Simulation summary

| formula | symmetry | system | functional | electron affinity [eV] |
|---|---|---|---|---|
| silver bismuth sulphide (AgBiS2) | #166 | (0001) facet, terminated by half a layer of Ag over S, from the bulk band edges | r2SCAN meta-GGA | 3.76 |
| Ca2P2Se6(100) slab | #14 | terminated by Se over Se and Ca, from the bulk band edges | r2SCAN meta-GGA | 3.31 |
| La3AlO6(130) slab | #36 | terminated by O over La, from the bulk band edges | HSE06 hybrid DFT | -0.30 |
| AgPtGaO4(101) slab | #74 | terminated by Ga over Ag, from the bulk band edges | HSE06 hybrid DFT | 3.72 |
| skutterudite iridium triarsenide(110) slab | - | terminated by half a layer of As over 2 As, from the bulk band edges | HSE06 hybrid DFT | 3.76 |
| Ca3Mn2O6(001) slab | #139 | terminated by Ca over O, from the bulk band edges | r²SCAN+U | 2.00 |
| LiSCN | Pnma | (111) surface, ending in S over Li (out of LiS) and C, from the bulk band edges | r2SCAN meta-GGA | 2.18 |
| BaYCuTe3 | Cmcm | (011) surface, ending in Cu over Te, from the bulk band edges | HSE06 hybrid DFT | 4.17 |
| lithium tetrathiophosphate (Li3PS4) | #31 | (100) facet, terminated by Li over S, from the bulk band edges | r2SCAN meta-GGA | 2.34 |
| nickel(II) molybdate (NiMoO4) | #63 | (011) facet, terminated by 3 O over O, from the bulk band edges | r²SCAN+U | 4.53 |
| ordered In0.5Ga0.5N(110) slab | #26 | terminated by InGaN2 over InGaN2, from the bulk band edges | HSE06 hybrid DFT | 4.18 |
| NaAgF4(001) slab | #140 | terminated by half a layer of Ag over 2 F, from the bulk band edges | r2SCAN meta-GGA | 7.23 |
| LaAsS3(100) slab | #33 | terminated by S (out of AsS) over As (out of AsS), La, S, S, S, S, La, AsS, AsS and La, from the bulk band edges | r2SCAN meta-GGA | 3.62 |
| tetragonal scheelite bismuth vanadium tetraoxide(001) slab | - | terminated by 2 O over BiV, from the bulk band edges | r2SCAN meta-GGA | 4.98 |
| ferric iodate (Fe(IO3)3) | #173 | (10-10) facet, terminated by O over O, I and O, from the bulk band edges | HSE06 hybrid DFT | 5.47 |
| Cu4TiTe4 | I-42m | (112) surface, ending in Ti over 4 Te, from the bulk band edges | r2SCAN meta-GGA | 3.17 |